DFT results

- BaO3 (Aea2): r2SCAN harmonic mean of the directional hole effective masses 2.426 mₑ
- Mg3LiRbO4 (#8): PBEsol (remark: doubtful) harmonic mean of the directional hole effective masses 1.644 mₑ
- InKRb2I4 (#10): r2SCAN (remark: doubtful) harmonic mean of the directional hole effective masses 1.596 mₑ
- Al2BeSiN4 (#121): AM05 (remark: doubtful) harmonic mean of the directional hole effective masses 0.722 mₑ
- SrBa5S2Se4 (#12): HSE06 harmonic mean of the directional hole effective masses 0.519 mₑ, mixing energy relative to Ba3SSe2 and Sr3SSe2 in the Immm structure 8.295 meV/atom
- Tl2TeS4 (#87): EV93 (remark: doubtful) harmonic mean of the directional hole effective masses 2.141 mₑ
- AgNaF2 (#194): LDA (VWN) (remark: doubtful) harmonic mean of the directional hole effective masses 8.754 mₑ
- Zn2SiO4 (#65): PBEsol+D3(BJ) (remark: doubtful) harmonic mean of the directional hole effective masses 1.140 mₑ
- LiVI3 (P63/mmc): r2SCAN (remark: not the ground state; doubtful) harmonic mean of the directional hole effective masses 4.025 mₑ
- Ga4NAs2Sb (#82): HSEsol+SOC (remark: doubtful: the gap is so narrow that the bands may be inverted) harmonic mean of the directional hole effective masses 0.107 mₑ
- Sr2CAs2ClBr (#8): OFR2 harmonic mean of the directional hole effective masses 0.712 mₑ
- AlHgSeBr (#8): PBEsol harmonic mean of the directional hole effective masses 1.031 mₑ